crystal; space group; case; method; calculated energy band gap [eV]
rhombohedral molybdenum(IV) sulfide; -; -; non-SCC DFTB+LJ (tight binding); 1.79
AlCoRuTa(110) slab; P4mm; 4.4 Å film; revPBE; 0.00